DFT results

LDA run on tetragonal CdSnSb2(110) (space group I-42d, No. 122), 18.4 Å film (remark: doubtful: it includes the strain energy of another functional's geometry) finished: surface energy σ = 0.60 J m⁻²
r2SCAN run on trigonal ordered KHgAs0.5Sb0.5(11-20) (space group P3m1, No. 156), 7.0 Å film finished: surface energy σ = 0.35 J m⁻²
r2SCAN run on orthorhombic ordered Hf0.5Ti1.5Ga(010) (space group Pmc21, No. 26), 8.3 Å film finished: surface energy σ = 2.21 J m⁻²
MACE-MPA-0 (machine-learned potential) run on Ti2Ni2AlBi (space group I-42d), (110) surface, 10.3 Å film finished: surface energy σ = 1.33 J m⁻²